{"formula": "Y4BSe2S", "sg": "Cmmm, No. 65", "xc": "WC", "remark": "doubtful: it includes the strain energy of another functional's geometry", "enthalpy of mixing ΔH_mix from the Cmmm end members Y4BSe3 and Y4BS3 [meV per atom]": 45.55}